Calculated properties

r2SCAN meta-GGA predicts that Hf2 O8 Ti1 Zr1 (space group Cm, #8) (4 GPa) has a volume of 13.1 Å³ per atom.